Simulation summary

Q: What does r2SCAN+rVV10 give for Os<sub>4</sub>Au<sub>5</sub> (I4/mmm, no. 139)?
A: The electronic density of states near the Fermi level (within about 0.2 eV) is 0.771 states/eV per atom.

Task: estimate the PET-OMat-S (machine-learned potential) result for Ru<sub>2</sub>CoPt<sub>4</sub>Al (P4/mmm, no. 123) (remark: not the ground state).
Answer: Voigt–Reuss–Hill shear modulus 100.4 GPa, Hill Young's modulus E<sub>H</sub> 261.4 GPa, C<sub>11</sub> 309.5 GPa, C<sub>12</sub> 196.6 GPa, C<sub>13</sub> 162.1 GPa and C<sub>33</sub> 325.3 GPa